First-principles data

formula  symmetry  system  theory  N(E) within ~0.2 eV of EF [states/eV per atom]
orthorhombic TiMoP₂  Imm2, #44  (010) surface, 9.9-Å-thick slab  DFT-PBE  0.529
orthorhombic CoNi₂Si₆  Immm, #71  -  DFT (r2SCAN)  0.138